DFT results

We ran rev-vdW-DF2 on HF on C/Mo(110) at an C precoverage of 11.6 atoms/nm² (1.12 nm² cell) (remark: the surface itself rearranges; the layer rearranges into a lower form than its reference; an adsorbed state may be short-lived; the search may have missed a lower arrangement of the layer; may include a further rebuilding of the surface) and found that its minimum bond length from adsorbed-species fluorine to surface molybdenum is 2.36 Å and its F–H bond distance in the adsorbate is 0.99 Å.

When F adsorption on bare α-MoO3(010) (coverage 0.77 per nm²) is calculated with r²SCAN+rVV10, the min. d(F–Mo), adsorbate F to surface Mo is 1.98 Å.